{"formula": "tungsten at the [1-10] tilt Σ11 (113) symmetric coincidence-site-lattice grain boundary in FCC Rh", "case": "on the most open Rh site of the GB, 1 solute/0.84 nm²", "xc": "r2SCAN", "remark": "this method missed its lab check", "solute binding energy relative to a substitutional site in bulk Rh, negative if bound [eV]": 0.13}